compound, system, theory, remark, shortest As-Rh bond length between adsorbate and surface [Å]
AsH3 on clean Rh(111), "molecular adsorption, coverage 1.01 nm⁻²", vdW-DF2, "at best metastable, as a reacted form is lower in r2SCAN+rVV10", 2.46